Calculated properties

DFT (r2SCAN) gives Na2YbMgS3 (101) (Pnma) an E_surf of 0.77 J/m². DFT (r2SCAN) gives Al2GeS (001) (I-42d) an E_surf of 0.98 J/m². DFT (r2SCAN) predicts that Y3CuTe5 (010) (Cm) has an E_surf of 0.64 J/m². DFT (r2SCAN) gives alpha-NaAlH4 (112) an E_surf of 0.24 J/m². DFT (r2SCAN) predicts that Ni3Ga2As (031) (Pnma) (spin-paired calculation) has an E_surf of 1.31 J/m². r2SCAN+rVV10 gives Sb2SiTe4 (0001) (R-3m) an E_surf of 0.16 J/m². DFT (r2SCAN) predicts that TiCuSi (112) (Pnma) has an E_surf of 1.99 J/m². DFT (r2SCAN) predicts that Fe2Co4AlSi (100) (P4/mmm) has an E_surf of 2.53 J/m². r2SCAN+rVV10 predicts that the (10-11) surface of In2Sb2Te3 (R-3m) has an E_surf of 0.46 J/m². DFT (r2SCAN) predicts that half-Heusler MnNiAs (331) has an E_surf of 1.45 J/m². DFT (r2SCAN) gives MoRu3 (20-21) (P-6m2) an E_surf of 2.95 J/m². r2SCAN+rVV10 predicts that NaScTe2 (0001) (R-3m) has an E_surf of 0.53 J/m².